formula, case, theory, remark, wall energy [mJ/m²], barrier for the whole wall to move one step [mJ/m²], change in polarization across the wall [μC/cm²]
the 180° domain wall on (31-40) in wurtzite GaP, "an IDB* with a kink every 3½ cells, whose step moves those kinks, at -3% biaxial strain across the polar axis", DFT (PBEsol), not checked against measurements, 320.5, 162.7, 201.2